Task: estimate the r²SCAN+rVV10//rev-vdW-DF2 result for the H-elimination step cyclo[CH2CH2CH2CH2CH2]* → cyclo[CH2CH2CH2CH2CH]* + H* on an Rh(111) slab (remark: not checked against measurements; the slab's lower magnetic state isn't used).
Answer: reaction energy (each species adsorbed separately) -0.14 eV

Q: What does ωB97M-V//ωB97X-D3(BJ) give for the gas-phase dissociation GaMe(nBu)⁺ → GaMe + nBu⁺ (rearranged) (remark: not checked against measurements)?
A: The dissociation energy at 0 K is 2.61 eV.